compound  theory  remark  electron injection barrier [eV]  hole injection barrier [eV]
Ni₃Ge/silicon (100) contact  r²SCAN with HSE06 band edges  -  0.469  0.650
cubic potassium selenide (111) covered by cubic scandium monoselenide (100)  r²SCAN+rVV10 with HSE06 band edges  this method failed a lab check: a barrier's change between two metals on one substrate  0.352  2.61
rhombohedral CaSnF₆ (11-20) covered by fcc gold (111), fit 2  r²SCAN+rVV10 with HSE06 band edges  this method failed a lab check: a barrier's change between two metals on one substrate  1.90  6.07
c-BN (110) covered by cubic iron (110)  r²SCAN+rVV10 with HSE06 band edges  this method failed a lab check: a barrier's change between two metals on one substrate  2.94  2.85